Simulation summary

We ran DFT-r2SCAN on monoclinic Gd5Po2O10Cl3 in C2/m and found that its main component Vzz of the EFG tensor at Po is -76.2 ×10²¹ V/m² and its asymmetry parameter η of the Po EFG tensor is 0.24.

When orthorhombic MgCu2Ga3 in Immm is calculated with DFT-r2SCAN, the resistivity × MFP, worst axis is 16.5 ×10⁻¹⁶ Ω m².

We ran r2SCAN+U on triclinic Fe5Sb(PO4)6 in P1 and found that its electron density-of-states effective mass is 18 mₑ, its Nc at 300 K is 1.9e+21 per cm³, its gap to the next-higher conduction band in the same spin channel is 0.01 eV, its E_CBM(opposite spin) − E_CBM is 0.08 eV, its hole density-of-states effective mass is 17 mₑ and its VB effective density of states at 300 K is 1.8e+21 per cm³.

We ran r2SCAN + SOC on trigonal ThP2O6F2 in P-3m1 and found that its hole-band spin splitting is 0.00 meV, its valence-band linear Rashba/Dresselhaus spin-splitting coefficient is 0.00 eV Å, its spin splitting ΔCB is 0.00 meV and its linear spin-splitting coefficient of the conduction band is 0.00 eV Å.

When orthorhombic CaIrGaSn in Amm2 is calculated with DFT-r2SCAN, the mean Bader basin volume V_Bader of Ca is 13.8 Å^3, the mean Bader basin volume V_Bader of Ir is 26.3 Å^3, the mean Bader basin volume V_Bader of Ga is 18.4 Å^3 and the mean Bader basin volume V_Bader of Sn is 24.6 Å^3.

We ran DFT-r2SCAN on tetragonal Ti2RhCu in P4/mmm and found that its reflectivity for light of wavelength 450 nm is 43 %, its reflectivity for light of wavelength 550 nm is 44 %, its reflectivity for light of wavelength 633 nm is 53 % and its reflectivity for light of wavelength 650 nm is 55 %.

We ran r2SCAN+rVV10 on rhombohedral Ba2Pd in R3m and found that its Ba 5p orbital occupancy per atom is 6.0, its occupied Ba 5p band centre relative to EF is -14.28 eV, its Pd 4d orbital occupancy per atom is 9.7 and its occupied Pd 4d band centre relative to EF is -2.99 eV.

We ran r2SCAN+U+rVV10 shifted to the HSE06 gap on monoclinic Ni5CoBr12 in C2/m and found that its threshold energy for direct absorption of 1 per micrometer is 3.74 eV, its calculated absorption onset relative to the band gap is 0.36 eV, its threshold energy for direct absorption of 10 per micrometer is 3.89 eV, its 589 nm absorption coefficient due to k-conserving transitions is 0.00 per μm and its maximum theoretical PV efficiency for a 0.5-micrometer-thick absorber (direct absorption only) is 0.7 %.

We ran DFT-HSE06 on monoclinic La4PNS2 in P2/m and found that its calculated band gap is 0.0 eV.

We ran DFT-r2SCAN on monoclinic Y3Pt4Al7 in C2/m and found that its DOS(EF) (with SOC) is 0.44 per eV per atom and its E_coh with spin-orbit coupling is 5.22 eV per atom.

When tetragonal RhSnSbO6 in P4_2nm is calculated with DFT-HSE06, the calculated band gap is 2.6 eV.

When monoclinic Pb2CdO2IBr in Cm is calculated with r2SCAN shifted to the HSE06 gap + SOC, the refractive index n for 589 nm light polarised at 46° to the c axis is 2.39, the n (E ∥ b, λ = 589 nm) is 2.50 and the RI at 589 nm (vibration direction 13° from a) is 2.57.

When monoclinic CsBe2InF8 in C2/m is calculated with r2SCAN shifted to the HSE06 gap, the threshold energy for direct absorption of 1 per micrometer is 7.70 eV, the calculated absorption onset relative to the band gap is 0.17 eV, the threshold energy for direct absorption of 10 per micrometer is 8.66 eV, the 589 nm absorption coefficient due to k-conserving transitions is 0.00 per μm and the maximum theoretical PV efficiency for a 0.5-micrometer-thick absorber (direct absorption only) is 0.0 %.

We ran DFT-r2SCAN on tetragonal BaAuGa2Ge in I-4m2 and found that its reflectivity for light of wavelength 450 nm is 55 %, its reflectivity for light of wavelength 550 nm is 58 %, its reflectivity for light of wavelength 633 nm is 57 % and its reflectivity for light of wavelength 650 nm is 58 %.

When SrAgSb in P21/m is calculated with r2SCAN+rVV10, the mean Bader basin volume V_Bader of Sr is 19.8 Å^3, the mean Bader basin volume V_Bader of Ag is 23.9 Å^3 and the mean Bader basin volume V_Bader of Sb is 36.9 Å^3.

When rhombohedral Cr2GeVTe6 in R3 is calculated with r2SCAN+rVV10, the mean Bader basin volume V_Bader of Cr is 12.5 Å^3, the mean Bader basin volume V_Bader of Ge is 18.1 Å^3, the mean Bader basin volume V_Bader of V is 12.1 Å^3 and the mean Bader basin volume V_Bader of Te is 34.1 Å^3.